Simulation summary

PET-MAD-S 1.6 (machine-learned potential) run on GaAl3As3Bi [Pmm2] finished: volume = 25.0 Å³ per atom
GGA-PBEsol run on potassium fluoride (KF2) [I4/mmm] (remark: without LO-TO splitting) finished: highest zone-center phonon frequency = 431 cm⁻¹
EAM (force field) run on intermetallic WPt2Cu [P4/mmm] finished: volume = 14.7 Å³ per atom
optPBE-vdW run on ScAg2Si2 [I4/mmm] finished: volume = 17.9 Å³ per atom
GGA-PBEsol run on intermetallic BaRh2Cu3 [P6/mmm] finished: elastic constant C33 = 236.1 GPa, elastic constant C44 = 55.15 GPa, Poisson's ratio (Hill average) = 0.337, longitudinal speed of sound in a polycrystal = 4.364 km/s, transverse speed of sound in a polycrystal = 2.165 km/s, elastic Debye temperature = 286.2 K
PET-OMat-S (machine-learned potential) run on ordered MgS0.5Te0.5 [I-42d] finished: energy relative to the P3m1 structure = -34.20 meV/atom
PET-OMAD-S (machine-learned potential) run on ordered GaAs0.8Sb0.2 [R3m] (remark: without LO-TO splitting) finished: highest zone-center phonon frequency = 258 cm⁻¹
mBEEF run on L10 TaIr, +1.5% strain applied along the [100] axis finished: density of states within about 0.2 eV of the Fermi level = 0.689 states/eV per atom, mean Fermi velocity = 6.665 10⁵ m/s, energy relative to the unstrained cell = 3.847 meV/atom, uniaxial stress, positive in tension = 5.396 GPa
HSE run on hexagonal chromium disilicide, +4.5% strain applied along the [11-20] axis finished: computed smallest direct gap = 1.488 eV, energy relative to the unstrained cell = 27.47 meV/atom, uniaxial stress, positive in tension = 16.36 GPa [experiment: unstrained CrSi2 (P6222): smallest direct gap 0.67 eV (optical absorption)]
r²SCAN run on ordered ZnS0.5Te0.5 [R3m] finished: lowest optical phonon at the zone centre (negative if imaginary) = 37.42 cm⁻¹
sX-LDA run on ordered Ga0.25Al0.75As [P-4m2] finished: computed smallest direct gap = 1.804 eV [experiment: Ga0.25Al0.75As (alloy, F-43m): smallest direct gap 2.42 eV (300 K, Schottky barrier photoresponse)]
PBEsol on HSE06 bands+SOC run on B4P2AsSb [P-4m2], -1.5% uniaxial strain along [001] (remark: doubtful) finished: electron mobility at 300 K (mean over directions) = 1516 cm²/(V s), electron mobility at 300 K (along the stress) = 249.5 cm²/(V s), electron mobility at 300 K (across the stress, on average) = 2149 cm²/(V s), hole mobility at 300 K (mean over directions) = 4224 cm²/(V s), hole mobility at 300 K (along the stress) = 4270 cm²/(V s), hole mobility at 300 K (across the stress, on average) = 4201 cm²/(V s)